Computed values

[optB88-vdW//rev-vdW-DF2] Cu(C₂H₅)/θ-CuAl₂(001) (Al-terminated) (remark: the same calculation in rev-vdW-DF2 missed its lab check): formation energy referenced to solid Cu and gas-phase CH₄ and H₂ = 1.36 eV
[ωB97X-D3(BJ)] gaseous FeCpCl⁺, quartet, cation of: chloro(cyclopentadienyl)iron (remark: a ground state's spin is unsure): vibrational zero-point energy = 2.270 eV
[ωB97M-V//ωB97X-D3(BJ)] Br atom loss from gas-phase SiFBr₂⁻ to give SiFBr⁻ (remark: not checked against measurements): dissociation energy D_0 = 4.12 eV
[DFT (PBEsol)] 4H-SiC(0001) with each surface Si atom singly terminated by hydrogen, band of the Si-H stretch of SiH bonded to three C (3 modes per cell) at the reacting site after the step Si-H* + SiMe3(NMe2) → Si-SiMe3* + HNMe2, 1.0 nm² surface cell (remark: not checked against measurements; the product may have lower forms; rough, from few k-points): absolute IR intensity A per cell (E ∥ surface, both directions summed) = 8.9 km/mol